When a (11-20) slab of barium vanadium fluoride BaVF6 (R-3) (3.7 Å film) is calculated with WC, the ionisation energy is 5.17 eV. We ran DFT (LDA) on Sn incorporated on the Ga sublattice (Sn_Ga) in lithium zinc gallium selenide LiZn2GaSe4 (I-42m) (1 in 4) (remark: doubtful: it includes the strain energy of another functional's geometry) and found that its substitutional energy is 1.46 eV. We ran DFT-r2SCAN on Sc6SiSe5(010) (C2/m) (11.5 Å film) and found that its calculated E_g is 0.00 eV. We ran DFT-PBEsol on AuSrSbTe3(010) (P2_1/m) (8.8 Å film) and found that its surface energy γ is 0.37 J/m2. We ran optB88-vdW on a (010) slab of Hf-Zr-Cu compound HfZrCu3 (Cmcm) (12.6 Å film) and found that its electron work function is 3.61 eV. We ran DFT-r2SCAN on a (001) slab of strontium indium phosphide Sr3In2P4 (Pnnm) (8.6 Å film) and found that its calculated min. direct gap is 1.043 eV. When UMn4P2 (P42/mnm) is calculated with DFT (LDA), the E_f is -0.66 eV per atom. We ran DFT-r2SCAN on Cl incorporated on the S sublattice (Cl_S) (site 2 of 10) in copper zinc indium sulfide CuZn3InS5 (P1) (10% Cl) and found that its a is 6.361 Å, its unit-cell parameter b is 6.763 Å, its lattice parameter c is 10.20 Å, its ⟨d⟩ from the doped site to its 4 NNs is 2.637 Å and its relative variation of the volume per atom is 2.573 %. When Hf4GePN2(11-20) (P-6m2) (4.9 Å film) is calculated with DFT-HSE06, the electron work function is 3.50 eV. We ran mBJ on Li5PS (P4/mmm) and found that its calculated largest energy gap near the Fermi level is 2.233 eV and its calculated highest occupied to lowest unoccupied eigenvalue gap is 2.233 eV. We ran SevenNet-l3i5 (machine-learned potential) on Mg incorporated on the Zn sublattice (Mg_Zn) (6-fold site) in Sc-Zn compound ScZn2 (P6_3/mmc) (1 in 24) and found that its substitutional energy is 0.55 eV. We ran DFT-HSE06 on the W-Cu-Al compound WCu4Al3 (P4/mmm) and found that its DOS within ~0.2 eV of E_F is 0.143 states/eV per atom. We ran DFT-r2SCAN on Co incorporated on the Mn sublattice (Co_Mn) in barium manganese rhodium phosphide BaMnRhP2 (I-4m2) (1 in 5) and found that its substitutional energy is -0.46 eV. When the Nb-V-Ir compound NbVIr6 (P-6m2) is calculated with DFT-HSE06, the polycrystalline transverse sound velocity is 3.352 km/s and the Debye temperature from elastic constants is 458.8 K. When a neutral Si interstitial (Si_i) in yttrium ruthenium rhodium silicide Y2Ru3RhSi4 (P-4m2) (30-atom cell, from the pure elements) is calculated with r2SCAN+SOC (remark: doubtful: it includes the strain energy of another functional's geometry), the ΔE_f is 2.76 eV. We ran PBE0 on Br substituting for S in zinc-blende BeS (F-43m) (6.25% Br) and found that its calculated highest occupied to lowest unoccupied eigenvalue gap is 0.000 eV. When B19 IrW(001) (Pmma) (19.2 Å film) is calculated with DFT-r2SCAN, the DOS within ~0.2 eV of E_F is 0.703 states/eV per atom. We ran DFT-PBEsol on Hf incorporated on the Zr sublattice (Hf_Zr) in zirconium iridium nickel silicide Zr2IrNi3Si4 (P-4m2) (1 in 8) and found that its DOS within ~0.4 eV of E_F is 0.414 states/eV per atom. When a neutral In monovacancy (V_In) in indium aluminum selenide InAlSe2 (Cc) (32-atom cell, from the pure elements) is calculated with MACE-MPA-0 (machine-learned potential), the ΔE_f is 0.09 eV. When the (010) surface of Au2ZnAl2 (Pmmn) (6.5 Å film) is calculated with r2SCAN+D3(BJ) (remark: doubtful), the DOS within ~0.2 eV of E_F is 0.227 states/eV per atom. When the Co-Ni-Ga compound Co5Ni2Ga (Amm2) is calculated with DFT-r2SCAN, the a is 4.059 Å, the unit-cell parameter b is 4.920 Å and the lattice parameter c is 8.798 Å. When the Ca-Mg-Ag-Au compound CaMgAgAu4 (I-4m2) is calculated with rVV10 (remark: doubtful: it includes the strain energy of another functional's geometry), the mixing energy relative to CaMgAg5 and CaMgAu5 in the I-4m2 structure is -47.80 meV/atom. When ZnCdSeTe(010) (Cc) (4.3 Å film) is calculated with DFT-HSE06, the mean nearest-neighbor separation is 2.501 Å, the geometric slab thickness excluding atomic radii is 3.071 Å and the shortest interatomic distance d_min is 2.387 Å. We ran DFT-PBEsol on the (100) surface of NpOS (P4/nmm) (9.4 Å film) (remark: doubtful) and found that its DOS within ~0.2 eV of E_F is 1.967 states/eV per atom and its spin polarisation in the vicinity of the Fermi level is 100 %.